Computed values

[an optimally tuned hybrid with spin-orbit coupling] K2 O4 Zr1 (space group Pbcn): calculated band gap = 7.6 eV
[r²SCAN+rVV10] 1T-Ta2CS2 (space group P-3m1): shear modulus = 52 GPa, Young's modulus = 127 GPa
[r²SCAN+rVV10] Al1 Na1 Si1 (space group P4/nmm): bulk modulus = 46 GPa
[HSE06] In2 P4 Sn1 Zn1 (space group I-42m): calculated band gap = 1.5 eV
[r²SCAN] Cu2HgSiS4 (space group Pmn21): magnetic moment = 0.0 μB per atom
[r²SCAN] N8 Th1 Y7 (space group P4/mmm): magnetic moment = 0.0 μB per atom
[r²SCAN] Co3 Ni1 Si8 (space group Pm-3m), H in an interstitial position: binding energy of one added H atom = -1.02 eV, volume that one added H atom takes up = 2.6 Å³, change of the cell's net moment with one H atom added = 0.00 μB
[r²SCAN] κ-Hf9Mo4Ge: volume = 20 Å³ per atom